Simulation summary

When GdPaO4 (space group Pmmn) is calculated with r2SCAN, the largest local moment is 6.88 μB, the spontaneous magnetization is 0.00 T and the energy by which FM order is favored over the best competing order is -2 meV per magnetic atom.